DFT results

Crystal  Symmetry  Case  Functional  Remark  Activation energy for Si-vacancy-mediated diffusion at equilibrium under Nb-rich conditions, referenced to the most stable site [eV]  Equilibrium E$_a$ for Si-vacancy-assisted diffusion from the ground-state site, Si-rich [eV]
NbSi$_2$  P6$_2$22  Bi dissolved, chemical potentials bounded by the elemental phases or spontaneous vacancy formation, competing compounds not considered  RPBE on r2SCAN geometries  the same calculation in r2SCAN missed its lab check  1.88  2.67